With LAK on r2SCAN geometries, we obtain for an O atom (bonded to 1 In and 2 Ga at 1.81 to 2.14 Å) in amorphous indium-gallium oxide (1:1 In:Ga) (undefected host, quenched structure no. 6) (remark: such values missed their lab check; a learned potential made the glass; the sign means little, as η is near 1) a ¹⁷O NMR quadrupolar coupling parameter C_Q of -4.23 MHz.
With LAK ΔSCF on r2SCAN geometries, we obtain for an In atom (neighbours O at 2.11, 2.15, 2.15 and 2.27 Å; H at 1.83 Å; nearest metal Zn at 3.12 Å; 1.83 Å from the defect) at an O vacancy holding one H (charge +1; as H on metal; the missing O was bonded to 3 In; nearest metals In at 2.0 Å, In at 2.3 Å, In at 2.3 Å, Zn at 3.0 Å and In at 3.4 Å) in amorphous indium-zinc oxide (5:1 In:Zn) (remark: not checked against measurements; a learned potential made the glass; without the cell's charged background, about 0.2 eV higher per unit of positive charge) a ΔBE(In 3d) relative to the In mean in the defect-free film of 0.35 eV.
Calculations on an SnS-type monolayer of SnGeTe2 (Ge and Te above, Sn and Te below) (in a form that is relaxed from a start with the two planes slid opposite ways, and the metals close together between the chalcogens, on the polar form's lattice) with PBEsol (remark: not checked against measurements) yield an energy difference ΔE relative to the polar phase of 112.96 meV per 4-atom cell.
Calculations on the reaction of the F⁻ anion with Si(OH)F2–GeH3 (model compound for SiGe) that cleaves the Si–Ge linkage in water (3 added explicit waters, c(etchant) = 1 mol/L, along the associative path) with ωB97M-V/SMD//B3LYP-D4 (remark: this method missed its lab check; ωB97M-V's barriers for Ge and SiGe are far above those from measured etch rates) yield a gas-phase electronic component of the free-energy barrier at 25 °C of 35.6 kJ mol⁻¹, a solvation contribution to the Gibbs free energy of activation (implicit solvent, 25 °C) of 23.4 kJ mol⁻¹, a ΔZPVE term in ΔG‡ (25 °C) of -8.2 kJ mol⁻¹, a thermal enthalpy term in the activation free energy at 25 °C of -0.9 kJ mol⁻¹ and a -TΔS term in the Gibbs free energy barrier at 25 °C of 0.7 kJ mol⁻¹.